Simulation summary

LDA on r2SCAN+rVV10 geometries run on Pca2_1 ZrO₂ (001) slab in vacuum (6 cation layers), polar axis c, 1×2 cell, with 2 × (OH⁻ added on the positive face and H⁺ added on the negative face), doped with 1 Ce for Zr per 53 Å² cell, dopants in the outermost cation layer at the polarization's positive face (remark: not checked against measurements) finished: Ce solution energy with fluorite CeO₂ as the Ce source and monoclinic ZrO₂ as the sink = -0.116 eV per Ce
LDA on r2SCAN+rVV10 geometries run on freestanding (101)-oriented tetragonal Hf₀.₅Zr₀.₅O₂ (P42/nmc) thin film with a thickness of 6 cation layers, indexed on a 3.6 × 3.6 × 5.2 Å cell, Hf and Zr in alternate planes, bare, doped with 1 Ce for Hf per 45 Å² cell, dopants in the outermost cation layer (remark: not checked against measurements) finished: Ce solution energy with fluorite CeO₂ as the Ce source and monoclinic HfO₂ as the sink = -0.847 eV per Ce, change in vacuum-level offset upon doping (face nearer the dopants minus far face) = -0.36 eV